First-principles data

CaV4O9 (space group P4/n), at 300 K by r2SCAN+U -> lattice thermal conductivity along the a axis 10 W/m·K, b-axis lattice thermal conductivity 10 W/m·K, lattice thermal conductivity κ_l in the c direction 4.4 W/m·K
SrTaO2N (strontium tantalum oxynitride) (space group Cc), calculated at 600 K by DFT (r2SCAN) -> lattice thermal conductivity along the a axis 2.9 W/m·K, b-axis lattice thermal conductivity 2.3 W/m·K, lattice thermal conductivity κ_l in the c direction 3.1 W/m·K
CrMn2SSe3 (space group Cm), calculated at 300 K by DFT (r2SCAN) (remark: metallic, and in good metals electrons carry most of the heat; the lattice part leaves out scattering by electrons, so may be too high) -> lattice component of thermal conductivity (κ_l) 1.9 W/m·K, isotope-pure lattice thermal conductivity (LTC) 1.9 W/m·K, polycrystalline lattice thermal conductivity (100 nm grain size) 1.6 W/m·K, phonon thermal diffusivity 0.97 mm²/s, C_V 1.97 MJ/(m³ K), mode-heat-capacity-weighted average anharmonic linewidth as a percentage of frequency 2.7
GaAl7O12 (space group R-3), at 300 K by DFT (r2SCAN) -> lattice thermal conductivity along the a axis 19 W/m·K, b-axis lattice thermal conductivity 19 W/m·K, lattice thermal conductivity κ_l in the c direction 21 W/m·K
LaN5Si3 (space group P212121), calculated at 600 K by DFT (r2SCAN) -> lattice component of thermal conductivity (κ_l) 4.3 W/m·K, isotope-pure lattice thermal conductivity (LTC) 4.3 W/m·K, polycrystalline lattice thermal conductivity (100 nm grain size) 3.1 W/m·K, phonon thermal diffusivity 1.5 mm²/s, C_V 2.96 MJ/(m³ K), mode-heat-capacity-weighted average anharmonic linewidth as a percentage of frequency 1.8
ZnTe (zinc telluride), calculated at 300 K by r2SCAN+rVV10 -> lattice component of thermal conductivity (κ_l) 21 W/m·K, isotope-pure lattice thermal conductivity (LTC) 22 W/m·K, polycrystalline lattice thermal conductivity (100 nm grain size) 6.9 W/m·K, phonon thermal diffusivity 14 mm²/s, C_V 1.42 MJ/(m³ K), mode-heat-capacity-weighted average anharmonic linewidth as a percentage of frequency 1.1 [experiment: thermal conductivity = 0.18 W/(cm K), or 18 W/(m K) (300 K, lattice part)]
AsB2P (space group I-42d), calculated at 300 K by DFT (r2SCAN) -> lattice thermal conductivity along the a axis 260 W/m·K, b-axis lattice thermal conductivity 260 W/m·K, lattice thermal conductivity κ_l in the c direction 260 W/m·K
CdMg3Te4 (space group P-4m2), calculated at 300 K by r2SCAN+rVV10 -> lattice component of thermal conductivity (κ_l) 6.0 W/m·K, isotope-pure lattice thermal conductivity (LTC) 6.1 W/m·K, polycrystalline lattice thermal conductivity (100 nm grain size) 2.8 W/m·K, phonon thermal diffusivity 5.1 mm²/s, C_V 1.17 MJ/(m³ K), mode-heat-capacity-weighted average anharmonic linewidth as a percentage of frequency 1.2
Ca4N4Ti (space group P-1), calculated at 600 K by DFT (r2SCAN) -> lattice thermal conductivity along the a axis 2.8 W/m·K, b-axis lattice thermal conductivity 2.5 W/m·K, lattice thermal conductivity κ_l in the c direction 2.5 W/m·K
BiGaSeO6 (space group P-31c), at 600 K by DFT (r2SCAN) -> lattice thermal conductivity along the a axis 3.0 W/m·K, b-axis lattice thermal conductivity 3.0 W/m·K, lattice thermal conductivity κ_l in the c direction 2.4 W/m·K
BaNd2O5Zn (space group I4/mcm), calculated at 300 K by DFT (r2SCAN) -> lattice thermal conductivity along the a axis 3.0 W/m·K, b-axis lattice thermal conductivity 3.0 W/m·K, lattice thermal conductivity κ_l in the c direction 3.3 W/m·K
ZnSe2O5 (space group Pbcn), at 300 K by DFT (r2SCAN) -> lattice component of thermal conductivity (κ_l) 2.0 W/m·K, isotope-pure lattice thermal conductivity (LTC) 2.0 W/m·K, polycrystalline lattice thermal conductivity (100 nm grain size) 1.7 W/m·K, phonon thermal diffusivity 0.83 mm²/s, C_V 2.40 MJ/(m³ K), mode-heat-capacity-weighted average anharmonic linewidth as a percentage of frequency 3.5